Within r²SCAN, Zr7CN6 (C2/m) is found to have an average DOS within approximately ±0.4 eV of the Fermi level of 0.307 states/eV per atom.
Within HSE06, Hf2TaMoSi2 (Pmc2_1, orthorhombic) is found to have an average DOS within approximately ±0.4 eV of the Fermi level of 0.204 states/eV per atom.
Ti4BTe2 (I4/m, tetragonal) was studied in mBEEF, where its average DOS within approximately ±0.4 eV of the Fermi level equals 0.818 states/eV per atom.
Within r²SCAN, a neutral Au-on-Mg antisite in Mg4AuCu (I422) (48-atom cell) is found to have an average DOS within approximately ±0.4 eV of the Fermi level of 0.339 states/eV per atom.